Computed values

La2ScFeO6 (R-3)
functional: PBEsol+U
hole effective mass (harmonic mean over directions): 1.065 m_e
max. atomic spin moment ms: 4.152 μB

YScO3 (P63/mmc), under biaxial strain of +3% in the (0001) plane
functional: LAK
E_strain: 20.54 meV atom⁻¹
mean in-plane normal stress in the tension-positive convention: 7.671 GPa